Simulation summary

DFT-HSE06 gives red copper oxide (Cu$_2$O) [No. 141] a computed least direct gap of 1.48 eV and a computed band gap with spin-orbit coupling of 1.37 eV. In the lab, Cu2O (Pn-3m) shows a band gap of 2.1 eV (direct). In the lab, Cu2O (cuprite, Pn-3m) shows a band gap of 2.1 eV.
DFT-HSE06 gives C$_6$H$_{10}$ClNO [No. 15] a computed least direct gap of 5.64 eV and a computed band gap with spin-orbit coupling of 5.50 eV.
DFT-HSE06 gives La2ScTiS6 [P21/c] a computed least direct gap of 1.94 eV.
r2SCAN+U gives Ac$_2$FeNpO$_8$ [No. 2] a computed least direct gap of 1.02 eV and a computed band gap with spin-orbit coupling of 0.84 eV.